First-principles data

Formula; Symmetry; System; Functional; Result
Mo6AlGe; Pm-3; -; DFT (PBE); near-Fermi-level density of states (DOS, window half-width ≈ 0.2 eV) 0.533 states/eV per atom
Ru₃LaSi₂; P6/mmm; (101̄0) biaxial strain, ε∥ = +2%, ε⊥ = 0; DFT (PBE); near-Fermi-level density of states (DOS, window half-width ≈ 0.2 eV) 0.983 states/eV per atom
NiRu₂Mo₂Si₄; P3m1; -; DFT (PBE); near-Fermi-level density of states (DOS, window half-width ≈ 0.2 eV) 0.660 states/eV per atom
TaWGe2Si2; C2; -; DFT (PBEsol); near-Fermi-level density of states (DOS, window half-width ≈ 0.2 eV) 0.419 states/eV per atom
delta-WN; P-6m2; -0.75% uniaxial strain along [11-20]; DFT (PBEsol); "near-Fermi-level density of states (DOS, window half-width ≈ 0.2 eV) 0.492 states/eV per atom; ⟨vF⟩ 7.307 10⁵ m/s; E_strained − E_unstrained 0.978 meV/atom; tension-positive uniaxial stress -4.187 GPa"
HgPbSSe; P4/mmm; -; DFT-LDA; "near-Fermi-level density of states (DOS, window half-width ≈ 0.2 eV) 0.245 states/eV per atom; ⟨vF⟩ 6.811 10⁵ m/s"
Ge3C; P3m1; -; PBE+D3; near-Fermi-level density of states (DOS, window half-width ≈ 0.2 eV) 0.133 states/eV per atom
MoRu₂; P3̄m1; -; DFT (PBEsol); "near-Fermi-level density of states (DOS, window half-width ≈ 0.2 eV) 0.980 states/eV per atom; ⟨vF⟩ 3.901 10⁵ m/s"
Ni2P; P-62m; -2.4% uniaxial strain along [0001]; r2SCAN meta-GGA; "near-Fermi-level density of states (DOS, window half-width ≈ 0.2 eV) 0.551 states/eV per atom; tension-positive uniaxial stress -3.419 GPa"
MoNb₃N₄; Pmm2; uniaxial strain ∥ [010]: +4.5%; WC; near-Fermi-level density of states (DOS, window half-width ≈ 0.2 eV) 0.315 states/eV per atom
P; Cmce; -; DFT-LDA; near-Fermi-level density of states (DOS, window half-width ≈ 0.2 eV) 0.058 states/eV per atom
Al₂Cu₃Co₃; R3̄m; -; DFT (PBE); "near-Fermi-level density of states (DOS, window half-width ≈ 0.2 eV) 0.883 states/eV per atom; spin polarisation in the vicinity of the Fermi level -61.35 %; maximum local spin moment 1.811 Bohr magnetons"
CsCl-type AgSc; -; -; vdW-DF-C09; "near-Fermi-level density of states (DOS, window half-width ≈ 0.2 eV) 0.807 states/eV per atom; ⟨vF⟩ 4.536 10⁵ m/s"
fluorite-type Sn₂Pt; Fm3̄m; -; MS2; "near-Fermi-level density of states (DOS, window half-width ≈ 0.2 eV) 0.317 states/eV per atom; ⟨vF⟩ 9.007 10⁵ m/s"
SnSi4CGe4; R3m; -; GFN1-xTB (tight binding); near-Fermi-level density of states (DOS, window half-width ≈ 0.2 eV) 0.114 states/eV per atom
Sc₄Te₂Se; R3̄m; -2% isotropic strain within the (0001) plane; DFT (PBEsol); "near-Fermi-level density of states (DOS, window half-width ≈ 0.2 eV) 0.952 states/eV per atom; E_strained − E_unstrained 5.661 meV/atom; mean in-plane normal stress in the tension-positive convention -2.010 GPa"